First-principles data

| crystal | space group | case | functional | remark | result | observed |
|---|---|---|---|---|---|---|
| roquesite (copper indium disulfide) | - | Ir replacing In, 1-in-10 replacement | PBEsol | - | theoretical widest gap near the Fermi level 0.270 eV; theoretical gap between filled and empty levels 0.000 eV | undoped CuInS2 (tetragonal, I-42d): band gap 1.5 eV (direct) |
| vanadium(II) sulfide (VS) | No. 187 | In replacing vanadium, 1-in-18 replacement | PBEsol | - | substitution energy 4.54 eV | - |
| Mg1 O2 Zn1 (100) surface | No. 129 | 4.5 Å thick film | HSE06 | - | surface energy 2.12 J/m2 | - |
| Ag1 Pd7 | No. 225 | neutral Ag vacancy, 32 atoms/cell | SCAN | - | density of states within about 0.4 eV of the Fermi level 1.342 states/eV per atom | - |
| Cu1 Mg1 O4 Pd1 | No. 74 | neutral Pd vacancy, supercell size: 28 atoms, reference: pure elements | HSE06 | doubtful: it includes the strain energy of another functional's geometry | formation energy 6.50 eV | - |
| Ni | R-3m | (10-11) surface, 10.5 Å film | HSE06 | doubtful: it includes the strain energy of another functional's geometry | surface energy 1.69 J/m2 | Ni (Fm-3m): mean surface energy 2.28 J/m² (crystal-vapor) |
| C8 Nb1 Ta7 | No. 166 | Cl replacing C (site 1 of 4), 12.5% Cl-doped | r2SCAN | - | density of states within about 0.4 eV of the Fermi level 0.291 states/eV per atom | - |
| CaAuIn2 | Cmcm | - | r²SCAN+SOC | - | density of states within about 0.4 eV of the Fermi level 0.307 states/eV per atom | - |